Calculated properties

DFT-r2SCAN gives tetragonal ScPt$_{5}$Te$_{2}$(001) surface (space group I4/mmm) a work function of 4.11 eV. DFT-r2SCAN predicts that cubic IrGa$_{2}$(110) surface (space group Fm$\bar{3}$m) has a work function of 4.61 eV. r2SCAN+D4 predicts that monoclinic Au$_{5}$Bi$_{2}$Sb$_{4}$(102) surface (space group C2/c) has a work function of 4.52 eV. r2SCAN+rVV10 gives the (210) surface of Nb2VAl (space group Fm-3m) a work function of 4.13 eV. DFT-r2SCAN gives hexagonal LuReC$_{2}$(10$\bar{1}$0) surface (space group P6$_{3}$/mmc) a work function of 3.96 eV. DFT-r2SCAN gives tetragonal HfAl$_{2}$(114) surface (space group I4$_{1}$/amd) a work function of 4.17 eV. DFT-r2SCAN gives rhombohedral Fe$_{8}$Ga(2$\bar{1}$$\bar{1}$3) surface (space group R$\bar{3}$) a work function of 4.75 eV. r2SCAN+rVV10 predicts that the (0001) surface of trigonal Zr$_{2}$C (dizirconium carbide) (space group P$\bar{3}$m1) has a work function of 3.78 eV. DFT-r2SCAN gives tetragonal CaAu$_{8}$Al$_{4}$(100) surface (space group I4/mmm) a work function of 4.22 eV. DFT-r2SCAN predicts that rhombohedral Li$_{2}$Zr$_{3}$Ta$_{2}$C$_{4}$N$_{2}$(0001) surface (space group R$\bar{3}$m) has a work function of 1.62 eV. DFT-r2SCAN predicts that the (130) surface of Zr2AuN (space group Cmcm) has a work function of 3.47 eV. DFT-r2SCAN gives hexagonal Zr$_{4}$Ti$_{3}$Ge$_{2}$C$_{6}$(0001) surface (space group P6$_{3}$/mmc) a work function of 5.13 eV. DFT-r2SCAN gives monoclinic LiTa$_{4}$Os$_{5}$(510) surface (space group C2/m) a work function of 4.79 eV. DFT-r2SCAN predicts that the (130) surface of SrPdIn2 (space group Cmcm) has a work function of 3.53 eV. DFT-r2SCAN predicts that tetragonal ordered Ta$_{0.4}$Nb$_{0.6}$Re(110) surface (space group P4/mmm) has a work function of 4.71 eV. DFT-r2SCAN predicts that tetragonal HfGeAs(001) surface (space group P4/nmm) has a work function of 5.13 eV.